1. 4H-SiC (P63mc), N on C's site next to a vacancy of Si, 4H polytype, charge 0, spin 3/2, on the hexagonal site of C and the quasi-cubic site of Si, about Cs symmetry, nucleus: C with 3 Si at 1.84 Å, with the most spin, mean of 3 alike: HSE (remark: a state with opposed spins is lower; not HSE06's ground state) principal ¹³C hyperfine coupling constant of smallest magnitude 13.8 MHz, ¹³C hyperfine tensor eigenvalue with the second-largest absolute value 14.0 MHz, A(¹³C) principal value (largest in magnitude) 77.8 MHz, part of the ¹³C hyperfine constant a_iso due to core-electron spin polarization -24.4 MHz
2. diamond (carbon), point defect F_{C}, charge -1, spin 1, about C3v symmetry, nucleus: C with 4 C at 1.53 to 1.55 Å, 2.34 Å from the atom with the most spin, mean of 6 alike: HSE principal ¹³C hyperfine coupling constant of smallest magnitude 12.7 MHz, ¹³C hyperfine tensor eigenvalue with the second-largest absolute value 12.9 MHz, A(¹³C) principal value (largest in magnitude) 17.5 MHz, part of the ¹³C hyperfine constant a_iso due to core-electron spin polarization -1.23 MHz